First-principles data

Ti$_{5}$ZnBi$_{3}$ [P6$_{3}$/mcm] was studied in r²SCAN, where its interband ε$_{2}$ at 0.5 eV equals 62, its interband ε$_{2}$ at 0.75 eV equals 47, its interband ε$_{2}$ at 1 eV equals 37, its interband ε$_{2}$ at 1.25 eV equals 26, its interband ε$_{2}$ at 1.5 eV equals 26 and its interband ε$_{2}$ at 2 eV equals 17.

LaSc$_{5}$Al$_{3}$ [P6$_{3}$/mcm] was studied in r²SCAN, where its interband ε$_{2}$ at 3 eV equals 14 and its interband ε$_{2}$ at 5 eV equals 6.2.

Hf$_{3}$PtN [Cmcm] was studied in r²SCAN, where its interband ε$_{2}$ at 0.5 eV equals 36, its interband ε$_{2}$ at 0.75 eV equals 35, its interband ε$_{2}$ at 1 eV equals 32, its interband ε$_{2}$ at 1.25 eV equals 27, its interband ε$_{2}$ at 1.5 eV equals 24 and its interband ε$_{2}$ at 2 eV equals 18.

Au$_{2}$InGa$_{2}$ [P2$_{1}$/m] was studied in r²SCAN, where its interband ε$_{2}$ at 0.5 eV equals 121, its interband ε$_{2}$ at 0.75 eV equals 70, its interband ε$_{2}$ at 1 eV equals 53, its interband ε$_{2}$ at 1.25 eV equals 42, its interband ε$_{2}$ at 1.5 eV equals 36 and its interband ε$_{2}$ at 2 eV equals 26.

Sc$_{2}$Rh$_{5}$Sn [Pbam] was studied in r²SCAN, where its interband ε$_{2}$ at 3 eV equals 18 and its interband ε$_{2}$ at 5 eV equals 9.2.

Within r²SCAN, InNbS$_{2}$ [P-6m2] is found to have an interband ε$_{2}$ at 0.5 eV of 53, an interband ε$_{2}$ at 0.75 eV of 38, an interband ε$_{2}$ at 1 eV of 33, an interband ε$_{2}$ at 1.25 eV of 16, an interband ε$_{2}$ at 1.5 eV of 6.5 and an interband ε$_{2}$ at 2 eV of 11.

Within r²SCAN, MgPd$_{2}$In$_{2}$ [P4/mbm] is found to have an interband ε$_{2}$ at 0.5 eV of 26, an interband ε$_{2}$ at 0.75 eV of 16, an interband ε$_{2}$ at 1 eV of 13, an interband ε$_{2}$ at 1.25 eV of 26, an interband ε$_{2}$ at 1.5 eV of 34 and an interband ε$_{2}$ at 2 eV of 28.

YbPdAl$_{2}$ [Cmcm] was studied in r²SCAN, where its interband ε$_{2}$ at 3 eV equals 14 and its interband ε$_{2}$ at 5 eV equals 4.7.

Within r²SCAN, HfZr$_{2}$N [Cmc2$_{1}$] is found to have an interband ε$_{2}$ at 0.5 eV of 57, an interband ε$_{2}$ at 0.75 eV of 29, an interband ε$_{2}$ at 1 eV of 32, an interband ε$_{2}$ at 1.25 eV of 24, an interband ε$_{2}$ at 1.5 eV of 21 and an interband ε$_{2}$ at 2 eV of 23.

Within r²SCAN, Sc$_{2}$CoAu [P4/mmm] is found to have an interband ε$_{2}$ at 0.5 eV of 41, an interband ε$_{2}$ at 0.75 eV of 19, an interband ε$_{2}$ at 1 eV of 12, an interband ε$_{2}$ at 1.25 eV of 12, an interband ε$_{2}$ at 1.5 eV of 11 and an interband ε$_{2}$ at 2 eV of 11.

Within r²SCAN, Ca$_{5}$Pd$_{6}$Sn$_{6}$ [Im-3m] is found to have an interband ε$_{2}$ at 0.5 eV of 43, an interband ε$_{2}$ at 0.75 eV of 13, an interband ε$_{2}$ at 1 eV of 9.1, an interband ε$_{2}$ at 1.25 eV of 8.8, an interband ε$_{2}$ at 1.5 eV of 14 and an interband ε$_{2}$ at 2 eV of 20.

CoP [Pnma] was studied in r²SCAN, where its interband ε$_{2}$ at 0.5 eV equals 25, its interband ε$_{2}$ at 0.75 eV equals 14, its interband ε$_{2}$ at 1 eV equals 13, its interband ε$_{2}$ at 1.25 eV equals 13, its interband ε$_{2}$ at 1.5 eV equals 14 and its interband ε$_{2}$ at 2 eV equals 21.

Within r²SCAN, YPd$_{2}$Ga [P6$_{3}$/mmc] is found to have an interband ε$_{2}$ at 0.5 eV of 95, an interband ε$_{2}$ at 0.75 eV of 33, an interband ε$_{2}$ at 1 eV of 19, an interband ε$_{2}$ at 1.25 eV of 13, an interband ε$_{2}$ at 1.5 eV of 12 and an interband ε$_{2}$ at 2 eV of 8.1.

Within r²SCAN, SrPdGa [P-6m2] is found to have an interband ε$_{2}$ at 0.5 eV of 49, an interband ε$_{2}$ at 0.75 eV of 15, an interband ε$_{2}$ at 1 eV of 9.2, an interband ε$_{2}$ at 1.25 eV of 18, an interband ε$_{2}$ at 1.5 eV of 18 and an interband ε$_{2}$ at 2 eV of 5.8.

LaZnAl [Ima2] was studied in r²SCAN, where its interband ε$_{2}$ at 0.5 eV equals 51, its interband ε$_{2}$ at 0.75 eV equals 49, its interband ε$_{2}$ at 1 eV equals 41, its interband ε$_{2}$ at 1.25 eV equals 39, its interband ε$_{2}$ at 1.5 eV equals 29 and its interband ε$_{2}$ at 2 eV equals 25.

Within r²SCAN, Sc$_{6}$OsZn$_{5}$ [Cmmm] is found to have an interband ε$_{2}$ at 3 eV of 13 and an interband ε$_{2}$ at 5 eV of 8.8.